First-principles data

monoclinic HfZrSe4 [P2/m]; r2SCAN+rVV10; mean distance between the hafnium site and the 6 closest atoms: 2.668 Å
monoclinic FeP2S4 [C2/m]; PBEsol+DMFT; largest long-lived d-shell local moment in the paramagnetic state: 0.381 μ_B; maximum equal-time d-shell moment: 1.534 μ_B; ratio of the quasiparticle effective mass to the band mass: 1.351
orthorhombic Mn2Fe2Pd3 [Imm2]; PBEsol (remark: doubtful); total magnetic moment per atom: 0.13 μB/atom
orthorhombic Zn3SiO [Imma]; N12; density of electronic states g(E) within roughly 0.2 eV on either side of the Fermi level: 0.166 states/eV per atom
hexagonal CsEuTe2 [P63/mmc], uniaxially strained by -1.2% along [0001]; v2-sregTM; density of electronic states g(E) within roughly 0.2 eV on either side of the Fermi level: 1.035 states/eV per atom; DOS spin polarization near EF: 82.98 %; maximum spin magnetic moment on a single atom: 6.280 μ_B
tetragonal Zr5MoSi4 [P4/m]; optB88-vdW (remark: doubtful: it includes the strain energy of another functional's geometry); formation energy from the elements: -0.79 eV/atom
hexagonal MgCdSe2 [P-6m2]; PBEsol; formation energy from the elements: -0.82 eV/atom
trigonal Hf2TiSSe5 [P3m1], (0001) plane strained biaxially by +1%; HSE06+D3; calculated electronic band gap: 0.70 eV
Heusler UNi2In, (001) plane strained biaxially by +1.2%; r2SCAN; calculated density: 11.63 g cm⁻³; average nearest-neighbor distance: 2.794 Å; shortest Ni–X distance (X in the first shell): 2.794 Å; distance from Ni to its farthest first-shell neighbor: 2.794 Å; perpendicular strain ε⊥ along the (001) normal: -0.998 %
tetragonal Mn3AuN [P-4m2], +3% equibiaxial strain in (110), other strain components zero; r2SCAN; density of electronic states g(E) within roughly 0.4 eV on either side of the Fermi level: 0.402 states/eV per atom; maximum spin magnetic moment on a single atom: 3.917 μ_B; E_strained − E_unstrained: 20.64 meV atom⁻¹; average in-plane stress (tensile positive): 7.929 GPa
TaCoNiAl5 [Pmm2]; SOGGA11; formation energy from the elements: -0.35 eV/atom
TaCo3 [I4/mmm]; r2SCAN; total magnetic moment per atom: 0.69 μB/atom
SnSi7 [I-42m]; GFN1-xTB (tight binding) (remark: without LO-TO splitting); highest Γ-point phonon frequency: 472 cm-1
monoclinic La5ScSb6 [C2/m]; PET-MAD-S 1.6 (machine-learned potential); volume per atom: 33.5 Å³ per atom
rhombohedral Au2AlInO4 [R-3m]; HSE06; calculated minimum direct band gap: 3.009 eV
trigonal MgLaNi2Ga2 [P-3m1]; SevenNet-l3i5 (machine-learned potential); volume per atom: 18.3 Å³ per atom